Simulation summary

Cs2PdAg2 [R-3m] | r²SCAN+rVV10 (remark: the magnetic order is undecided) | largest atomic moment: 0.02 μB | magnetisation: 0.02 T | size of the spin polarisation at Fermi level: 26 %
NiNb4S8 [P63/mmc] | r2SCAN | largest atomic moment: 1.23 μB | magnetisation: 0.09 T | size of the spin polarisation at Fermi level: 7 % | lead of parallel spins over the best other order: 29 meV per magnetic atom
Ag8Cd4Sn3ReSe12S4 [Cm] | r²SCAN+rVV10 | largest atomic moment: 0.45 μB | magnetisation: 0.00 T | lead of parallel spins over the best other order: -7 meV per magnetic atom
TaSi15C16 [Cm] | r2SCAN | largest atomic moment: 0.25 μB | magnetisation: 0.00 T | lead of parallel spins over the best other order: -11 meV per magnetic atom